DFT results

crystal & case & method & remark & initial-state Ga 1s core-level binding energy shift relative to the Ga average in the defect-free film [eV] & initial-state Ga 1s core-level binding energy shift relative to the same atom in the defect-free structure [eV] \\
\hline
a-InGaZnO$_{4}$ cooled at a rate of 3 × 10¹² K/s & Ga atom (bonded to 4 O; 2.34 Å from the defect) at interstitial H (charge +1; as a hydroxyl; nearest metals Ga at 2.3 Å, In at 2.5 Å, In at 2.8 Å, In at 3.1 Å and Zn at 3.2 Å) & r2SCAN meta-GGA & not checked against measurements; a learned potential made the glass; without the cell's charged background, about 0.2 eV higher per unit of positive charge; with the core hole its sign may differ & 0.19 & 0.18 \\
amorphous Ga2O3 & Ga atom (bonded to 5 O; 2.84 Å from the defect) at interstitial H (charge +1; as a hydroxyl; nearest metals Ga at 2.3 Å, Ga at 2.3 Å, Ga at 2.8 Å, Ga at 2.8 Å and Ga at 3.2 Å) & r2SCAN meta-GGA & not checked against measurements; a learned potential made the glass; without the cell's charged background, about 0.2 eV higher per unit of positive charge; with the core hole its sign may differ & -0.12 & 0.08 \\